Calculated properties

* hydroxylated α-cristobalite SiO2(101) with 4.9 single silanols per nm², reaction O-Cu(hfac)* + HCOOH → O-Cu(O2CH)* + Hhfac (co-reactant's ligand exchange; following O-H* + Cu(hfac)2 → O-Cu(hfac)* + Hhfac; the grafted Cu is bonded to one O of the surface), 1.63 nm² cell: r2SCAN+rVV10 (remark: not checked against measurements) binding energy before reaction (negative if bound) -1.29 eV, energy change on going from the separated reactants to the separated products 0.90 eV, energy of reaction from isolated reactants to isolated products, at the best site identified 0.46 eV, pre-desorption reaction energy, from separated reactants to adsorbed products -0.24 eV, desorption energy E_des (gaseous product) 1.14 eV
* alpha-aluminum oxide, Hf_Al-Mg_Al complex, in its lowest form at each charge: HSEsol (remark: the supercell may bias an open shell's anisotropy; not checked against measurements) lowest diagonal component of the elastic dipole tensor in its principal axes, for charge state +1 and a Fermi level at the valence band edge (positive if it swells the crystal) 21.9 eV, intermediate principal double-force moment of the defect (elastic dipole, positive = expansive), charge +1, Fermi level at the top of the valence band 24.4 eV, largest elastic dipole eigenvalue at charge +1, Fermi energy at the valence-band maximum (positive if the lattice expands) 27.1 eV
* a-In-Ga-O (cation ratio In:Ga = 1:5), O atom (bonded to 1 In and 2 Ga; 3.32 Å from the defect) at interstitial H (charge +1; as a hydroxyl; nearest metals Ga at 2.5 Å, Ga at 2.6 Å, In at 2.7 Å, Ga at 3.2 Å and Ga at 3.4 Å): HSE06 on r2SCAN geometries (remark: such values missed their lab check; a learned potential made the glass; includes a lasting rearrangement of the glass) ¹⁷O quadrupole coupling constant (C_Q) 4.93 MHz
* Cl-doped HfS2 (P3̅m1), 1.04% Cl_S, 3.1×10²⁰ cm⁻³, bulk layered crystal, periodic array of neutral dopants, at the undoped r2SCAN+rVV10 lattice, no spin-orbit coupling: r2SCAN on r2SCAN+rVV10 geometries (remark: the same calculation in HSE06 missed its lab check) calculated Eg(doped) − Eg(undoped), taken between host-like band edges 0.001 eV
* an interstitial N2 molecule in amorphous Ga-Zn oxide (Ga:Zn = 5:1): HSE06 (remark: a learned potential made the glass; not checked against measurements; a lower hop is often missed; one hop doesn't show how mobile it is) site-to-site standard deviation of the lowest activation energy for a single N2 hop (sites beside voids, charge 0) 0.87 eV
* gallium nitride, As_N-B_Ga complex, charge +1, spin 1/2, about Cs symmetry, nucleus: As with 1 B at 2.22 Å and 3 Ga at 2.30 to 2.31 Å, part of the defect and with the most spin: r2SCAN on HSE06 geometries eQV_zz/h at the ⁷⁵As nucleus 212 MHz, Voronoi spin population of the atom 0.341 electrons
* intermediate of the gas-phase ligand exchange V(N(CH3)2)4 + AlH3 → VH(N(CH3)2)3 + AlH2(N(CH3)2), doublet, with both the old and the new bonds: ωB97X-D3(BJ) r(V–N) of the scissile bond 2.06 angstrom, Mayer bond order (MBO) of the V–N bond cleaved during the reaction 0.55, r(Al–H) of the scissile bond 1.65 angstrom, Mayer bond order (MBO) of the Al–H bond cleaved during the reaction 0.62, vanadium–hydrogen distance for the bond that the reaction forms 1.96 angstrom, Mayer bond order (MBO) of the V–H bond created during the reaction 0.33
* elementary step Ru(CO)4* + O* ⟶ Ru(CO)3* + CO2* on O-precovered Ru(0001) at 10.1 O per nm², 1.59 nm² cell: rev-vdW-DF2 (remark: this method missed its lab check on clean surfaces' barriers; a ligand is bound by another atom than usual; the barrier may be too high, as the path starts above the reactants' lowest state; the barrier may be too low, as DFT didn't follow the whole path; DFT didn't follow the whole path) activation energy relative to the separately adsorbed reactants 2.20 eV
* unsupported 8-cation-layer (101) slab cleaved from ferroelectric o-HfO2 (Pca21), polar axis c, with 5 H2O taken up on each face per 36 Å² cell: r2SCAN+rVV10 (remark: not checked against measurements) (d_7,8 − d_bulk)/d_bulk for cation planes numbered from the +P face 1.6 %
* breaking of the Si-O bond in a cluster model of SiO2, Si(OSiH3)F2-OSiH3, on reaction with OH⁻ in the aqueous phase, 6 further explicit waters, etchant at 1 mol/L, associative path: PBE0-D3(BJ)/SMD//B3LYP-D4 (remark: this method missed its lab check) relative free energy ΔG of the adduct INT3 at 25 °C with the separated reactants as reference 19.2 kJ mol⁻¹, ΔG_TS4 relative to the sum of the isolated reactants (H transfer, T = 25 °C) 22.1 kJ mol⁻¹, ΔG(separated reactants → adduct Int4) at 25 °C 17.3 kJ mol⁻¹, ΔG for forming the fifth intermediate, an adduct, from the separate reactants at 25 °C 14.4 kJ mol⁻¹, Gibbs free energy of the product complex relative to the separated reactants at 25 °C -32.0 kJ mol⁻¹
* adsorbate-free Ti(0001), reaction H2 → H* + H* (dissociative adsorption), 1.19 nm² cell: r2SCAN+rVV10 (remark: not checked against measurements; may bind too weakly, as it quenches the slab's magnetism in r2SCAN+rVV10; r2SCAN+rVV10's magnetism here may be an artefact) binding energy before reaction (negative if bound) -0.17 eV
* Si vacancy with added 3 H near the interface of pseudomorphic Si0.5Ge0.5 on Si(001), 3.4 Å into the Si from interface 1: TASK (remark: one site in one model; the same calculation in HSE06 missed its lab check) energy of the 0/-1 transition level relative to the valence-band edge of Si0.5Ge0.5 0.40 eV
* Mo [Im-3m], Ni-O pair (Ni on Mo's site and interstitial O), 108-site supercell: RPBE on rescaled r2SCAN geometries (remark: not checked against measurements; the interaction reaches far, so further shells and periodic images may matter) maximum binding energy among the configurations examined (attraction positive) 1.009 eV
* amorphous InGaZnO4 surface carrying 6.9 × 10¹⁴ OH/cm², band of the Mo-O stretch of O bonded to Mo (one mode per cell) at the reacting site after the step O-MoO2Cl* + H2O → O-MoO2(OH)* + HCl (earlier: MoO2Cl2 binds at O-H and loses Cl as HCl), 1.2 nm² cell: r2SCAN+rVV10 (remark: one small patch, and a learned potential made the glass; the product may have lower forms) mean bond distance of the stretching bonds 1.705 angstrom, Cartesian harmonic force constant k coupling the two atoms along their bond 46.2 eV/Å²
* otherwise clean Si0.25Ge0.75(001)-2×1, band of the Si-H stretch of SiH bonded to two Ge and Si (2 modes per cell) at the reacting site before the step H* + H* → H2(g) (at the two atoms of one dimer (Si-H and Si-H)), 2.5 nm² cell: r2SCAN+rVV10 mean bond distance of the stretching bonds 1.491 angstrom, Cartesian harmonic force constant k coupling the two atoms along their bond 16.3 eV/Å²
* cubic Y2O3 [Ia-3], Pd migration by the interstitial mechanism, path: the lowest for long-range travel, charge +2: PBEsol (remark: a change of spin could lower the barrier; the supercell may bias an open shell's anisotropy; not checked against measurements) lowest eigenvalue of the saddle-point elastic dipole tensor relative to the orientation-averaged ground state (positive for lattice expansion) -5.0 eV, middle eigenvalue of ΔP = P_saddle − ⟨P_ground state⟩, with ⟨ ⟩ the average over orientations (positive for lattice expansion) 5.4 eV, ΔP_max, largest principal elastic dipole of the transition state after subtracting the orientation-averaged ground-state dipole (positive for dilatation of the crystal) 8.3 eV
* a-In-Zn-O (cation ratio In:Zn = 1:3), O atom (bonded to 1 In and 3 Zn; 2.91 Å from the defect) (the lower in shift of 2 such) at an O vacancy holding two H (charge 0; as two H on metals; the missing O was bonded to 4 Zn; nearest metals Zn at 1.7 Å, Zn at 2.0 Å, Zn at 2.5 Å, Zn at 3.1 Å and Zn at 3.4 Å): r2SCAN (remark: not checked against measurements; a learned potential made the glass; includes a lasting rearrangement of the glass; with the core hole its sign may differ) ΔEB(O 1s, initial state) with respect to the pristine-film O average 0.03 eV, initial-state contribution to the O 1s binding energy shift, referenced to the same atom with no defect present 0.03 eV
* organosilicate glass (SiCOH) with one methyl group to three Si (modelled as Si30C10O55H30), reaction Si-O + CH3OH → Si-OCH3 + H-O of one molecule with one Si-O bond, at one 1.6 Å bond picked as typical, with the attacked Si bonded to 4 O, and the leaving O to 2 Si at an angle of 147° to the bond: rev-vdW-DF2 on r2SCAN+rVV10 geometries (remark: not checked against measurements; the glass is a bond-switching model) reactant complex energy with respect to the isolated molecule and the empty glass -0.28 eV
* gaseous SiMe2(OSiH3), name: dimethyl(siloxo)silicon: binary-encounter-Bethe (BEB) theory on G0W0 levels//ωB97X-D3(BJ) (remark: not checked against measurements) total electron-impact ionization cross section at 50 eV 15.0 Å², total electron-impact ionization cross section at 70 eV 15.6 Å², total electron-impact ionization cross section at 100 eV 15.0 Å², total electron-impact ionization cross section at 200 eV 11.6 Å², total electron-impact ionization cross section at 500 eV 6.69 Å², total electron-impact ionization cross section at 1000 eV 4.02 Å²
* wurtzite-structure GaN containing 16.7 at.% calcium and 16.7 at.% silicon relative to total cations, (0001) film at 0% biaxial strain, one quasi-random Ga32Ca8Si8N48 cell: r2SCAN+rVV10 (remark: the same calculation in HSE06 missed its lab check) calculated band-gap energy (counting any defect levels) 1.79 eV
* germanium, Ga_Ge-S_Ge complex, net spin 1 μB at charge 0 and 0 μB at charge -1: HSE06 (remark: it has rearranged away from the named sites; one vibration describes it poorly; from an extrapolated curve; such barriers missed their lab check, and real ones can be far lower) classical hole capture barrier at charge -1 from the configuration coordinate diagram 0.00 eV
* rhombohedral bismuth(III) selenide, Rh_Bi center: r2SCAN+rVV10 QTAIM charge of the Rh atom with the defect in the 0 charge state 0.40 e
* otherwise clean AlN(11-20), reaction H2O(g) + Cl* → OH* + HCl(g) (exchange with a surface group; the molecule's H atom bonds to the surface group's Cl atom, and the rest of the molecule stays on the surface) at a surface Al atom, a neighbouring N bears H, 1.07 nm² cell: r2SCAN+rVV10 (remark: its k-points omit Γ, so the gap may be too wide) highest occupied level of the slab relative to the vacuum level before the reaction -6.22 eV, E_LUMO of the slab vs. vacuum (before the step) -2.64 eV, vacuum-referenced highest occupied level of the reacted slab once any volatile product has desorbed -6.07 eV, slab LUMO energy relative to vacuum after the reaction step (any gaseous product removed) -2.49 eV
* Al(CH3)Cp adsorbed on Al-terminated Ni2Al3(10-11): optB88-vdW//rev-vdW-DF2 (remark: the same calculation in rev-vdW-DF2 missed its lab check) formation energy relative to Al(s), CH4(g) and H2(g) 5.04 eV
* polar orthorhombic (Pca21) HfO2 with Er on 6.25% of the cation sites and compensating vacancies on 1.56% of the O sites, (001) film at +2% biaxial strain, one quasi-random Hf30Er2O63 cell, uniform polarization reversal with oxygen crossing the cation planes, through Pbcm: r2SCAN+rVV10 (remark: this method missed its lab check; real films switch at far lower fields) intrinsic coercive field from the maximum slope of the switching path, forward 17.8 MV/cm, Ec,int from the path's maximum slope, backward direction 17.1 MV/cm
* short-circuited Mo(110)/Pca2_1-Hf0.5Zr0.5O2(001)/Mo(110) heterostructure, 10 cation planes thick, ordered alloy, bcc Mo strained to fit the film, abrupt single-domain model, polarization counted from cubic fluorite: PBEsol on r2SCAN+rVV10 geometries (remark: not checked against measurements) electric field across the film thickness (negative when opposing the polarisation) -0.5 MV/cm
* amorphous In-Ga-Zn-O (In:Ga:Zn = 2:1:3), O atom (bonded to 3 In and 1 Zn; 3.27 Å from the defect) at interstitial H (charge -1; as a hydroxyl; nearest metals Zn at 2.6 Å, Zn at 2.6 Å, In at 2.6 Å, In at 2.8 Å and In at 2.8 Å): r2SCAN (remark: not checked against measurements; a learned potential made the glass; it may ionize in a larger cell; metals trap two of the electrons, and in HSE06 such forms are almost never as stable as charge +1; includes a lasting rearrangement of the glass; without the cell's charged background, about 0.2 eV higher per unit of positive charge; with the core hole its sign may differ) ΔEB(O 1s, initial state) with respect to the pristine-film O average 0.18 eV, initial-state contribution to the O 1s binding energy shift, referenced to the same atom with no defect present 0.12 eV
* amorphous In-Ga-Zn-O (In:Ga:Zn = 3:1:1), O atom (bonded to 1 In and 3 Ga; 2.52 Å from the defect) at an O vacancy (charge 0; the missing O was bonded to 1 In and 2 Ga; nearest metals In at 1.4 Å, Ga at 1.8 Å, Ga at 2.3 Å, In at 3.5 Å and In at 3.5 Å): HSE06 on r2SCAN geometries (remark: such values missed their lab check; a learned potential made the glass; it may ionize in a larger cell; the sign means little, as η is near 1) ¹⁷O quadrupole coupling constant (C_Q) 2.46 MHz
* Nb_Rh substitutional defect 0.8 Å beneath the Si-terminated MnP-type RhSi(011) surface, axes b < a < c: RPBE on rescaled rev-vdW-DF2 geometries (remark: the same calculation in rev-vdW-DF2 missed its lab check on pure metals) formation energy of substitutional Nb on the Rh site (referenced to the elemental solids) 2.03 eV, energy of the impurity at this site relative to the same kind of site 3.3 Å deep (negative means more stable here) 0.39 eV
* a-HfO2/ML-WSe2, Hf atom (bonded to 7 O at 1.78 to 2.57 Å; 1.8 Å from the defect's centre; 2.4 Å into the amorphous HfO2 from the interface) at an O dangling bond (backed by one Hf) (charge -1; 1.0 Å into the amorphous HfO2 from the interface) in a stack: HSE06 on HSE06+D3(BJ) geometries (remark: one small model of the interface) hafnium partial atomic charge (IAO scheme, ground state) 1.44 e
* F_O-doped TiO2 anatase (I41/amd) at 3.12% O-site occupancy (1.8×10^21 cm^-3), periodic array of neutral dopants, at the undoped r2SCAN lattice, no spin-orbit coupling: HSE06 on r2SCAN geometries (remark: not checked against measurements) penetration of the Fermi level into the rigid conduction band of the undoped host filled with as many electrons 0.495 eV, g(EF) of the undoped host in the rigid-band model at equal electron concentration 7.6e+21 per eV per cm³
* isolated slab of 6 cation layers cut parallel to the (100) plane of β-Ga2O3 (space group C2/m), indexed on a 12.2 × 3.0 × 5.8 Å cell, 2×1 cell, bare, doped with 1 Al for Ga per 35 Å² cell, dopants in the second cation layer: r2SCAN+rVV10 (remark: not checked against measurements) mean effective coordination number (ECoN) of Al 4.0, average Al bond length 1.771 angstrom, average Bader charge of Al 2.49 e, average change in the vectors between bonded atoms far from any dopant 0.00 angstrom